tetragonal ZnLuAlSe4 (I-4) | r2SCAN meta-GGA | mh* (harmonic average over directions) 1.591 m₀ | Voigt–Reuss–Hill shear modulus 11.70 GPa | Young's modulus (Voigt–Reuss–Hill average) 31.40 GPa | C11 51.62 GPa | C12 23.51 GPa